Computed values

We ran GGA-PBEsol on Y₂Ga₂AlBAs₆ (C2, monoclinic) (remark: doubtful: the cell and its end members may not have kept one structure) and found that its ΔE_mix vs. C2221 YGaAlAs₃ and C2221 YGaBAs₃ is 3.794 meV/atom.